When WRuIr2 [Ama2, orthorhombic] is calculated with DFT-r2SCAN, the electronic density of states at the Fermi level N(EF) is 0.39 per eV per atom.

We ran DFT-r2SCAN on Hf3ZrAl8 [R3m] and found that its electronic density of states at the Fermi level N(EF) is 0.22 per eV per atom.

We ran r2SCAN+rVV10 on K3Np2ZrS6 [C2/m] and found that its electronic density of states at the Fermi level N(EF) is 0.30 per eV per atom.

We ran DFT-r2SCAN on Y4Ir [I4/m, tetragonal] and found that its electronic density of states at the Fermi level N(EF) is 0.82 per eV per atom.

When CoPd2Te4 [C2/m, monoclinic] is calculated with DFT-r2SCAN, the electronic density of states at the Fermi level N(EF) is 0.58 per eV per atom.

We ran DFT-r2SCAN on Pt2Cu2Ge [R-3m] and found that its electronic density of states at the Fermi level N(EF) is 0.19 per eV per atom.

When La2Ni3RuSb4 [P-4m2] is calculated with DFT-r2SCAN, the electronic density of states at the Fermi level N(EF) is 0.46 per eV per atom.

We ran DFT-r2SCAN on La2CoRhGe4 [Amm2] and found that its electronic density of states at the Fermi level N(EF) is 0.42 per eV per atom.